Calculated properties

Within rVV10, a two-dimensional crystal of orthorhombic GeScSe$_{3}$ in Cmc2$_{1}$, orthorhombic (1 layer) is found to have an E$_{f}$ of -0.84 eV atom⁻¹. tetragonal ordered Sr$_{0.5}$Ca$_{0.5}$Si$_{2}$ in I-4m2, tetragonal was studied in r2SCAN, where its N(E) within ~0.4 eV of E$_{F}$ equals 0.269 states/eV per atom. In experiments on SnO (P4/nmm), the ionisation energy is 4.65 eV (film, p-type, measured in air, photoelectron spectroscopy in air). A sheet of α-SnO in P4/nmm (3 layers) was studied in LDA, where its ionisation energy equals 4.56 eV. Within PBEsol, a (1 0 0) slab of tetragonal Ir$_{2}$PdSi$_{2}$ in P4/mbm, tetragonal (7.0 Å film) is found to have a N(E) within ~0.2 eV of E$_{F}$ of 0.527 states/eV per atom. Within PBEsol, the (110) surface of Hf5CN4 in I4/mmm (9.0 Å film) is found to have a surface energy of 1.74 J/m^2. Within LDA, the Al$_{\mathrm{Ga}}$ defect in delafossite AgGaO$_{2}$ in R-3m, rhombohedral (1 in 13) (remark: doubtful: it includes the strain energy of another functional's geometry) is found to have a substitution energy E$_{sub}$ of -3.05 eV. Within r2SCAN, tetragonal Ge$_{2}$NbSi$_{14}$Ta$_{2}$W$_{5}$ in P4mm, tetragonal (far pair) is found to have a shortest Nb–Nb distance of 6.492 angstrom. The W$_{\mathrm{Gd}}$ defect in monoclinic GdO$_{4}$Ta in P2/c, monoclinic (1 in 4) was studied in PBEsol, where its cell spin magnetic moment equals 24 μ_B and its maximum spin magnetic moment on a single atom equals 6.783 μ_B. The Nb$_{\mathrm{Pd}}$ defect in trigonal In$_{3}$Pd$_{2}$ in P-3m1, trigonal (16.7% Nb) was studied in HSE06, where its N(E) within ~0.4 eV of E$_{F}$ equals 0.351 states/eV per atom. Within PBEsol, the Sb$_{\mathrm{As}}$ (q = 0) defect (site 2 of 2) in orthorhombic ordered InP$_{0.125}$As$_{0.75}$Sb$_{0.125}$ in Fmm2, orthorhombic (32-atom cell) is found to have a calculated E$_{gap}$ (HOMO-LUMO) of 0.037 eV. The Sc$_{\mathrm{Pd}}$ defect (site 2 of 2) in TiAl3-type InPd$_{3}$ (1 in 24) was studied in optPBE-vdW (remark: doubtful: it includes the strain energy of another functional's geometry), where its substitution energy E$_{sub}$ equals -1.47 eV. Within GW (G0W0 from HSE06), ScGa2F9 in P-3m1 is found to have a calculated band-gap energy of 10.89 eV. A (0 1 0) slab of orthorhombic ordered Hf$_{0.5}$Zr$_{0.5}$Ge in Pmc2$_{1}$, orthorhombic (10.7 Å film) was studied in r²SCAN+SOC, where its N(E) within ~0.2 eV of E$_{F}$ equals 0.669 states/eV per atom. A neutral Mg vacancy in MgWPd6 in P4/mmm (32-atom cell) was studied in r2SCAN, where its mean radial displacement of the defect's first coordination shell (positive outward) equals -0.014 angstrom and its largest host-atom relaxation distance equals 0.026 angstrom. hexagonal RuSe$_{2}$Zr$_{6}$ in P-62m, hexagonal was studied in HSE12s, where its N(E) within ~0.4 eV of E$_{F}$ equals 0.589 states/eV per atom, its Hill shear modulus equals 67.46 GPa, its isotropic Young's modulus in the Voigt–Reuss–Hill (VRH) scheme equals 172.8 GPa, its c$_{11}$ equals 209.9 GPa, its c$_{12}$ equals 80.43 GPa and its c$_{13}$ equals 101.6 GPa. Within HSE06, the P$_{\mathrm{O}}$ defect (3-fold site) in M-NbO$_{4}$Y (1 in 16) is found to have a lattice parameter a of 7.193 angstrom, a b of 11.27 angstrom, a c-axis lattice parameter of 5.176 angstrom, an average nearest-neighbor distance at the doped site of 2.407 angstrom and a ΔV$_{atom}$/V$_{atom}$ of 5.081 %.